DFT results

[PBEsol] pseudomorphic Os on O-terminated TiN(111) (1 ML O at the next N positions) (remark: the same calculation in r2SCAN+rVV10 missed its lab check on wetting; an idealized termination): differential formation energy per atom of monolayer 1, unstrained bulk metal reference (wetting if negative) = 3.69 eV, differential formation energy per atom of monolayer 2 (reference: unstrained bulk metal) = -0.45 eV, differential formation energy per atom of monolayer 3 (reference: unstrained bulk metal) = 0.35 eV, Δγ for the first monolayer, bulk-metal reference = 7.65 J/m², E_b per atom at 1 ML vs. free atoms (positive = bound) = 5.77 eV